The (100) surface of tetragonal BaSr$_3$Pd (I4mm) (12.1-Å-thick slab) was studied in PET-OMAD-S (machine-learned potential), where its surface energy per unit area equals 0.31 J/m^2.
Within LDA, tetragonal NpSbTe (P4/nmm) is found to have a mean density of states in a window of roughly ±0.4 eV centred on E$_F$ of 2.423 states/eV per atom, a spin polarisation near the Fermi level of 89.59 % and a max. atomic spin moment m$_s$ of 3.569 μ_B.
The (100) surface of tetragonal CaLa$_2$Pd$_2$ (P4/mbm) (11.9-Å-thick slab) was studied in PBEsol, where its surface energy per unit area equals 0.98 J/m^2.
Within r2SCAN, monoclinic SrZnC$_2$N$_4$ (P2$_1$/m) is found to have an a of 3.601 Å, a lattice parameter b of 6.366 Å and a cell length c of 10.14 Å.
The (100) surface of tetragonal PrTiGe (P4/nmm) (4.0-Å-thick slab) was studied in PBEsol+SOC, where its E$_{vac}$ − E$_F$ equals 2.99 eV.
Within SevenNet-0 (machine-learned potential), hexagonal TaFeGe (P$\bar{6}$2m) is found to have an elastic modulus C$_{44}$ of 69.39 GPa, a polycrystalline Poisson's ratio ν (Hill average) of 0.400, a polycrystalline longitudinal sound velocity of 4.537 km/s, a transverse acoustic velocity v$_T$ in polycrystalline form of 1.853 km/s and an elastic Debye temperature θ$_D$ of 257.4 K.
A sheet of Hf2S3Se (Pm) (2 layers) was studied in LDA, where its ionization energy equals 6.15 eV.
A sheet of C3NH5Br was studied in SCAN, where its EA equals 2.79 eV.
trigonal Mg$_2$B (P$\bar{3}$m1) was studied in PBEsol, where its mean density of states in a window of roughly ±0.2 eV centred on E$_F$ equals 0.296 states/eV per atom, its Voigt–Reuss–Hill shear modulus equals 42.78 GPa, its polycrystalline Young's modulus (Hill) equals 105.4 GPa, its elastic modulus C$_{11}$ equals 181.2 GPa, its elastic modulus C$_{12}$ equals 31.61 GPa and its elastic modulus C$_{13}$ equals 21.98 GPa.
Within r2SCAN, WCoGe2Si2 (P4/mmm) is found to have an a of 3.247 Å and a cell length c of 7.649 Å.
Cs3Cl2Br (P-3m1) was studied in r2SCAN, where its formation enthalpy equals -2.20 eV per atom.
O substituting for N in Cr3CN (Cmcm) (1 in 6) was studied in SOGGA, where its mean density of states in a window of roughly ±0.4 eV centred on E$_F$ equals 0.780 states/eV per atom.